Computed values

Compound & Symmetry & System & Method & Remark & Result \\
\hline
InMoP3O12 & No. 148 & Ag interstitial & r²SCAN & may include the filling of a band & Eb of one added Ag atom 0.15 eV \\
ordered In2Se1.5S1.5 & No. 156 & Ag interstitial & r2SCAN+rVV10 & may include the filling of a band & Eb of one added Ag atom -1.11 eV \\
In2Mg9N8 & No. 5 & Ag interstitial & r²SCAN & may include the filling of a band & Eb of one added Ag atom -1.26 eV \\
SnSeS & F-43m & interstitial Ag & r2SCAN+rVV10 & may include the filling of a band & Eb of one added Ag atom 0.19 eV \\
Cr6Lu3LaO24 & No. 5 & Ag interstitial & r²SCAN & may include the filling of a band & Eb of one added Ag atom 0.08 eV \\
In4HfSe2S6 & R3m & interstitial Ag & r2SCAN+rVV10 & may include the filling of a band & Eb of one added Ag atom -0.39 eV \\
MgSn2Se5 & P2/c & interstitial Ag & r2SCAN+rVV10 & in a cell of 32 atoms, may include the filling of a band & Eb of one added Ag atom 0.11 eV \\
SnIn2HgS6 & No. 141 & Ag interstitial & r2SCAN+rVV10 & may include the filling of a band & Eb of one added Ag atom 0.05 eV \\
SnCdLi2Te4 & No. 31 & Ag interstitial & r2SCAN+rVV10 & with one Li atom pushed out of its site, may include the filling of a band & Eb of one added Ag atom -0.85 eV \\
VK3Se4 & No. 62 & Ag interstitial & r2SCAN+rVV10 & - & Eb of one added Ag atom -0.96 eV; partial atomic volume of a single added Ag atom 27.7 Å³; change in total magnetic moment of the cell on adding one Ag atom 1 μ_B \\
Ba2TlF7 & No. 148 & Ag interstitial & SCAN & may include the filling of a band & Eb of one added Ag atom 0.09 eV \\
Mg2GeTe4 & No. 82 & Ag interstitial & r2SCAN+rVV10 & may include the filling of a band & Eb of one added Ag atom -0.56 eV \\
Cr6ScLu3O24 & No. 5 & Ag interstitial & r²SCAN & may include the filling of a band & Eb of one added Ag atom 0.05 eV \\
Cr3Lu2O12 & No. 70 & Ag interstitial & r²SCAN & may include the filling of a band & Eb of one added Ag atom 0.03 eV \\
Zr4Se3S5 & R3m & interstitial Ag & r2SCAN+rVV10 & may include the filling of a band & Eb of one added Ag atom 0.13 eV \\
ordered SnSe0.5S1.5 & No. 166 & Ag interstitial & r2SCAN+rVV10 & may include the filling of a band & Eb of one added Ag atom -0.12 eV \\
Sn2InCd4Li8SbTe16 & No. 81 & Ag interstitial & r2SCAN+rVV10 & may include the filling of a band & Eb of one added Ag atom -0.24 eV \\
Mg34SiTe36 & No. 115 & Ag interstitial & r2SCAN+rVV10 & - & Eb of one added Ag atom 0.33 eV; partial atomic volume of a single added Ag atom 27.7 Å³; change in total magnetic moment of the cell on adding one Ag atom 1 μ_B \\
Cd9Te7Se2 & No. 115 & Ag interstitial & r2SCAN+rVV10 & may include the filling of a band & Eb of one added Ag atom 0.00 eV \\
ScMoP3O12 & No. 148 & Ag interstitial & r²SCAN & may include the filling of a band & Eb of one added Ag atom 0.12 eV \\
Mg25SnSe27 & Imm2 & interstitial Ag & r2SCAN+rVV10 & may include the filling of a band & Eb of one added Ag atom 0.20 eV \\
TlMg3In5Te12 & I-4 & interstitial Ag & r2SCAN+rVV10 & may include the filling of a band & Eb of one added Ag atom -0.53 eV \\
Tl2CdTe4 & I-4 & interstitial Ag & r2SCAN+rVV10 & may include the filling of a band & Eb of one added Ag atom -0.20 eV \\
TiGaF7 & No. 152 & Ag interstitial & r²SCAN & may include the filling of a band & Eb of one added Ag atom -1.07 eV \\